First-principles data

At the r²SCAN-D4//ωB97X-D3(BJ) level, the reaction GaH3(NH3)(g) + e⁻ → GaH2(NH3)⁻(g, weakly bound fragment complex) + H(g) (remark: not checked against measurements) shows a thermochemical threshold at 0 K of 2.81 eV.